IrCoPbO6 [P312, #149], neutral Co interstitial (Co_i), supercell size: 27 atoms
functional: r2SCAN meta-GGA
largest displacement magnitude among host-lattice atoms: 0.339 Å

TiSn3S7Se [R3m, #160], neutral Se interstitial (Se_i), supercell size: 24 atoms
functional: r2SCAN meta-GGA
largest displacement magnitude among host-lattice atoms: 2.368 Å

ordered In0.75Ga0.25P [I-42m, #121], neutral Cu interstitial (Cu_i), supercell size: 32 atoms
functional: r2SCAN meta-GGA
largest displacement magnitude among host-lattice atoms: 0.078 Å

La14AlSn [P4/mmm, #123], neutral He interstitial (He_i), supercell size: 32 atoms
functional: r2SCAN meta-GGA
largest displacement magnitude among host-lattice atoms: 0.194 Å

ordered Cd0.75Zn0.25S [Pm, #6], neutral Cu interstitial (Cu_i), supercell size: 32 atoms
functional: r2SCAN meta-GGA
largest displacement magnitude among host-lattice atoms: 0.106 Å

ScIrAu2 [P4/mmm, #123], neutral H interstitial (H_i), supercell size: 32 atoms
functional: r2SCAN meta-GGA
largest displacement magnitude among host-lattice atoms: 0.125 Å

Ta6W5Ru [Immm, #71], neutral H interstitial (H_i), supercell size: 24 atoms
functional: r2SCAN meta-GGA
largest displacement magnitude among host-lattice atoms: 0.059 Å

ZrTi3CrC5 [R3m], neutral C vacancy (site 1 of 5), 40-atom cell
functional: r2SCAN meta-GGA
remark: doubtful: the cells may differ in a second way, such as a distortion that only some of them made, so their differences needn't come from the stated change
largest displacement magnitude among host-lattice atoms: 0.208 Å

LiSrCrF6 [P312, #149], neutral H interstitial (H_i), supercell size: 27 atoms
functional: r2SCAN meta-GGA
largest displacement magnitude among host-lattice atoms: 0.665 Å

Ba2MgAu3Zn4 [P-4m2, #115], neutral Ba interstitial (Ba_i), supercell size: 30 atoms
functional: DFT (PBEsol)
largest displacement magnitude among host-lattice atoms: 1.955 Å

Y7Pt3 [P63mc], neutral C interstitial, 40-atom cell
functional: r2SCAN meta-GGA
largest displacement magnitude among host-lattice atoms: 0.190 Å

Si15C [Cmm2, #35], neutral C interstitial (C_i), supercell size: 32 atoms
functional: r2SCAN meta-GGA
largest displacement magnitude among host-lattice atoms: 0.676 Å

RbCaVCl6 [P312, #149], neutral vanadium interstitial, supercell size: 27 atoms
functional: r2SCAN meta-GGA
largest displacement magnitude among host-lattice atoms: 0.377 Å

Na2LiIrCl6 [R3, #146], neutral Cu interstitial (Cu_i), supercell size: 40 atoms
functional: r2SCAN meta-GGA
largest displacement magnitude among host-lattice atoms: 2.895 Å

HfTi3VN5 [Cm, #8], neutral H interstitial (H_i), supercell size: 30 atoms
functional: r2SCAN meta-GGA
largest displacement magnitude among host-lattice atoms: 0.158 Å

ScInGaN3 [C2/m], neutral H interstitial, 24-atom cell
functional: r2SCAN meta-GGA
largest displacement magnitude among host-lattice atoms: 0.237 Å